Computed values

Compound; Symmetry; System; Functional; Remark; Work function [eV]; measured
titanium tungsten silicide TiWSi4; #22; (1 1 0) facet, 8.2 Å film; rev-vdW-DF2; -; 4.5; -
B2 CoAl; Pm-3m; (110) surface, 10.1 Å film; RPBE; -; 4.8; -
ZrHfCN; #11; (0 1 0) facet, 4.9 Å film; DFT (PBEsol); -; 3.4; -
Sn4S4Te3Se; -; sheet; DFT (PBEsol); -; 4.9; -
TiGeSi; -; (010) film, about 8 Å thick (on the ordered crystal's own axes); DFT (LDA); -; 4.7; -
FeMnSSe; #25; 2D slab, 2 layers; DFT (r2SCAN); doubtful: the cells may be in different spin or electronic states, so their differences needn't come from the stated change; 5.1; -
Ni2InSb; Pmn21; (100) surface, 3.8 Å film; DFT (PBEsol); -; 4.3; -
rock-salt ZrN; -; (0 0 1) facet, 15.9 Å film; optB86b-vdW; -; 2.5; ZrN (Fm-3m): work function 3.9 eV
WC; P63/mmc; (10-10) surface, 12.6 Å film; DFT (LDA); -; 5.0; WC (P-6m2): work function 4.3 eV
AuCuSn2; P-3m1; (11-20) surface, 4.3 Å film; DFT (PBE); -; 4.4; -
lithium iron nitride LiFeN; #186; (11-20) facet, 5.9 Å film; BLYP; doubtful; 2.7; -
LaCuCoGe2; I-4m2; (100) surface, 8.3 Å film; DFT (PBEsol); -; 3.7; -